Computed values

| crystal | space group | system | functional | remark | result | observed |
|---|---|---|---|---|---|---|
| RuNb3 | No. 223 | under uniaxial strain of -0.5% in the [111] direction | HSE06 | - | near-Fermi-level density of states (DOS, window half-width ≈ 0.2 eV) 0.555 states/eV per atom; strain energy Es 0.163 meV/atom; uniaxial stress (+ tensile, − compressive) -0.598 GPa | - |
| Mn3Ge | Pm-3m | -3% uniaxial strain along [001] | WC | - | near-Fermi-level density of states (DOS, window half-width ≈ 0.2 eV) 1.100 states/eV per atom; average electron speed at the Fermi level 1.924 10⁵ m/s; spin polarisation in the vicinity of the Fermi level 59.06 %; maximum local spin moment 1.651 Bohr magnetons; magnetocrystalline anisotropy K per atom (K > 0 for an easy axis) 0.074 meV/atom; E_MCA/V (easy axis positive) 1.007 MJ/m³ | unstrained Mn3Ge (D0_22, I4/mmm): magnetic anisotropy constant 0.91 MJ/m³ (298 K); unstrained Mn3Ge (hexagonal, P63/mmc): ordered moment 2 μB (for Mn, neutron diffraction) |
| PdFe7 | No. 139 | - | PBEsol | - | near-Fermi-level density of states (DOS, window half-width ≈ 0.2 eV) 0.894 states/eV per atom; spin polarisation in the vicinity of the Fermi level -20.06 %; Voigt–Reuss–Hill shear modulus 80.64 GPa; isotropic Young's modulus in the Voigt–Reuss–Hill (VRH) scheme 210.0 GPa; elastic modulus C11 291.9 GPa; elastic modulus C12 84.39 GPa | - |
| Mo3Cr2 | P4/mmm | +1.2% uniaxial strain along [001] | r2SCAN | - | near-Fermi-level density of states (DOS, window half-width ≈ 0.2 eV) 0.575 states/eV per atom; strain energy Es 2.431 meV/atom; uniaxial stress (+ tensile, − compressive) 4.551 GPa | - |
| TaCo2Si2 | No. 139 | ε_biax = -1.2% in the (100) plane | SG4 | - | near-Fermi-level density of states (DOS, window half-width ≈ 0.2 eV) 0.479 states/eV per atom; strain energy Es 4.659 meV/atom; direction-averaged in-plane stress σip (positive for tension) -4.946 GPa | - |
| ZnSnHg3Te5 | No. 160 | - | r2SCAN | doubtful | near-Fermi-level density of states (DOS, window half-width ≈ 0.2 eV) 0.255 states/eV per atom | - |
| Cu2Si3 | No. 164 | - | PBEsol | - | near-Fermi-level density of states (DOS, window half-width ≈ 0.2 eV) 0.382 states/eV per atom | - |
| Al4Pt3 | No. 166 | - | vdW-DF-C09 | - | near-Fermi-level density of states (DOS, window half-width ≈ 0.2 eV) 0.365 states/eV per atom | - |